When a (100) thin film of Pb$_{4}$CdTe$_{5}$ (lead cadmium telluride) (approx. thickness: 8 Å, orientation: {322} (parent cubic basis), substitution: Se for outermost Te) is calculated with vdW-DF3-opt1, the electron affinity is 4.26 eV.
We ran MACE-MPA-0 (machine-learned potential) on the Ta-Ti-W-Co compound Ta$_{3}$Ti$_{3}$WCo$_{5}$ (Imm2, orthorhombic) and found that its energy of formation is -0.21 eV/atom.
We ran DFT-r2SCAN on the (100) face of Ti-Ag-Al compound TiAgAl$_{2}$ (I-4m2, tetragonal) (5.8-Å-thick slab) and found that its density of states within about 0.2 eV of the Fermi level is 0.896 states/eV per atom.
We ran DFT (LDA) on the neutral point defect V$_\text{B}$ (site 1 of 3) in Al$_{2}$B$_{5}$N$_{7}$ (Cm, monoclinic) (42-atom simulation cell) and found that its net spin moment of the cell is 1 μB and its largest spin moment on one atom is 0.542 μB.
When the Y-Sc-Ti-Pt compound YSc$_{2}$Ti$_{3}$Pt$_{3}$ (Amm2, orthorhombic) is calculated with DFT-HSE06, the calculated band gap is 0.00 eV.
When the point defect As$_\text{Se}$ (site 3 of 3) in Ta$_{2}$PdSe$_{6}$ (tantalum palladium selenide) (C2/m, monoclinic) (1 of 30 replaced) is calculated with r2SCAN+D3(BJ), the density of states within about 0.4 eV of the Fermi level is 0.195 states/eV per atom.
We ran SOGGA on the point defect Se$_\text{Br}$ (4-fold site) in RbCu$_{2}$Br$_{3}$ (rubidium copper bromide) (Cmcm, orthorhombic) (1 of 12 replaced) and found that its net spin moment of the cell is 0.999 μB and its largest spin moment on one atom is 0.139 μB.
When ordered Mg$_{0.25}$Cd$_{0.5}$Hg$_{0.25}$Te (R3m, rhombohedral) is calculated with PET-OMat-S (machine-learned potential), the lowest optical phonon at the zone centre (negative if imaginary) is 21.35 cm⁻¹.
When the (101) face of Ni-Cu compound Ni$_{4}$Cu$_{5}$ (I4/mmm, tetragonal) (9.5-Å-thick slab) is calculated with DFT-HSE06 (remark: doubtful), the work function is 4.30 eV.
When Sn$_{2}$ReWS$_{6}$Se$_{2}$ (Cm, monoclinic) is calculated with vdW-DF, the calculated band gap is 0.00 eV.
When a (11-20) thin film of ordered Hf$_{0.75}$Ti$_{0.25}$P (with a thickness of about 7 Å) is calculated with DFT-r2SCAN, the work function is 4.07 eV.
We ran DFT-r2SCAN on Pb5SnS3Se3 (P3m1) and found that its lattice constant a is 4.276 Å and its lattice constant c is 20.98 Å.
We ran DFT-r2SCAN on the (110) surface of NiAlGe (F-43m) (7.9 Å film) (remark: doubtful) and found that its density of states within about 0.2 eV of the Fermi level is 0.589 states/eV per atom.
We ran DFT-PBEsol on the (001) face of Rh-Ni compound Rh$_{5}$Ni$_{4}$ (I4/mmm, tetragonal) (3.6-Å-thick slab) and found that its net moment is 0.64 μB/atom.
When the (110) face of Sc-Ni-Zn compound Sc$_{4}$Ni$_{5}$Zn (P4/mmm, tetragonal) (8.8-Å-thick slab) is calculated with DFT-HSE06, the calculated band gap is 0.00 eV.
We ran r2SCAN+D3(BJ) on the (11-20) surface of Y2PtTe (R-3m) (8.2 Å film) and found that its work function is 3.43 eV.
When the point defect Ge$_\text{P}$ in Zn$_{3}$PBrI$_{2}$ (Pm, monoclinic) (1 of 4 replaced) is calculated with r2SCAN+D3(BJ)-ATM (remark: doubtful: it includes the strain energy of another functional's geometry), the substitution energy is 2.31 eV.
When a 2D sheet of H$_{3}$OBr (R3m, rhombohedral) (N = 2 layers) is calculated with HSEsol (remark: doubtful), the ionization energy is 8.49 eV.
We ran HISS on the neutral point defect Zn$_\text{In}$ in Ti-Zn-In compound Ti$_{9}$ZnIn$_{2}$ (P4/mmm, tetragonal) (24-atom simulation cell) and found that its density of states within about 0.4 eV of the Fermi level is 0.785 states/eV per atom.
When ScRhCuAl (F-43m) is calculated with HSEsol, the density of states within about 0.4 eV of the Fermi level is 0.429 states/eV per atom.
When the (010) face of Sr$_{2}$FeNbO$_{6}$ (strontium iron niobate) (P2$_{1}$/c, monoclinic) (11.1-Å-thick slab) is calculated with DFT-r2SCAN (remark: not the ground state), the electron affinity is 4.18 eV.
When the Ir-Ga-Al compound IrGa$_{4}$Al (I4/mcm, tetragonal) is calculated with DFT-PBEsol, the volume is 16.4 Å³/atom.
We ran DFT-HSE06 on the point defect Sn$_\text{Ge}$ (site 1 of 2) in Si$_{4}$CGe$_{3}$ (P-4m2, tetragonal) (1 of 12 replaced) (remark: doubtful: it includes the strain energy of another functional's geometry) and found that its substitution energy is 1.09 eV.
We ran DFT-PBEsol on the (11-20) surface of CrMo2CN2 (P-6m2) (7.0 Å film) and found that its density of states within about 0.2 eV of the Fermi level is 0.499 states/eV per atom.